DFT results

compound	space group	method	volume [Å³/atom]
RbHgF2Br	P21/m	PBEsol	25.8
Co12Ni3Pd	P-6m2, #187	PET-OMat-S (machine-learned potential)	11.1
Cd3Pb5Sn2Se4Te6	C2, #5	PET-OMAD-S (machine-learned potential)	29.1
MoRhP	Pnma	r²SCAN+rVV10	13.5